Within B3LYP-D4/C-PCM, the second intermediate in the aqueous cleavage of the Si-C bond of Si(CH2SiH3)(OH)2-CH2SiH3 (a cluster model of SiC or SiCO) by HF (3 further explicit waters, etchant at 1 mol/L, dissociative path; at this point: with the bond broken and nothing in its place) is found to have a Si-C distance (bond to the leaving group) of 3.764 Å.
Within B3LYP-D4/C-PCM, the second transition state in the aqueous cleavage of the Si-C bond of Si(OH)3-CH2SiH3 (a cluster model of SiC or SiCO) by F⁻ (4 further explicit waters, etchant at 1 mol/L, associative path; at this point: Si-C breaks and H transfer) is found to have a Si-C distance (bond to the leaving group) of 2.799 Å and a magnitude of the imaginary frequency of 306 cm-1.
gaseous SiMe2Cl⁻ (singlet, anion of: chlorodimethylsilicon) was studied in ωB97X-D3(BJ), where its Si-C distance (center to ligand) equals 1.936 Å, its Si-Cl distance equals 2.250 Å, its C-Si-C angle equals 97 degrees and its C-Si-Cl angle equals 96 degrees.
the second transition state in the aqueous cleavage of the Si-C bond of SiF3-CH3 (a cluster model of a low-k organosilicate) by two HF (3 further explicit waters, etchant at 1 mol/L, its parts already together, associative path; at this point: Si-F forms, Si-C breaks and H transfer) was studied in B3LYP-D4/C-PCM, where its Si-C distance (bond to the leaving group) equals 2.052 Å, its magnitude of the imaginary frequency equals 826 cm-1, its Si-F distance (forming bond) equals 2.822 Å and its angle between the forming bond and the bond to the leaving group equals 61 degrees.